Computed values

FeSi2 [Fmmm] by vdW-DF-cx (remark: doubtful: it includes the strain energy of another functional's geometry) => formation energy per atom -0.36 eV/atom; vs expt.: FeSi2 (Cmce): formation enthalpy = -81.9 kJ/mol
Ga5N3P2 [R3m] by PET-MAD-S 1.6 (machine-learned potential) => formation energy per atom -0.36 eV/atom
rubidium lead iodide (Rb2PbI4) [C2/m] by r2SCAN+SOC (remark: doubtful: it includes the strain energy of another functional's geometry) => formation energy per atom -1.41 eV/atom
Ta2SiC [Immm] by GGA-PBEsol => formation energy per atom -0.22 eV/atom
tungsten niobium carbide (W3NbC4) [Amm2] by r2SCAN+SOC => formation energy per atom -0.21 eV/atom
silver indium selenide (AgInSe) [Cmcm] by DFT-LDA (remark: doubtful: it includes the strain energy of another functional's geometry) => formation energy per atom -0.01 eV/atom
ordered LaPtI0.25Br0.75 [Cm] by rVV10 => formation energy per atom -1.60 eV/atom
LiGeTaO5 [C2/c] by optB88-vdW (remark: doubtful: it includes the strain energy of another functional's geometry) => formation energy per atom -2.53 eV/atom